OH-terminated amorphous SiO₂ (4.1 OH nm⁻²), O atom (in C8H20HfO4; bonded to C and Hf, and to Si of the surface) of reacted Hf(OEt)4 (split into C6H15HfO3 (on O) and C2H5O (on Si)), coverage 0.34 per nm²; PBEsol ΔSCF on r²SCAN+rVV10 geometries (remark: its lab check passed, but had no case like this; one small patch, and a learned potential made the glass; the surface is metastable, as it has a lower form; other products may be lower); core-level O 1s binding energy (from the vacuum level of the adsorbate-free surface, calibrated to one measured line): 538.35 eV; core-level O 1s binding-energy shift (relative to the substrate's own line): 0.19 eV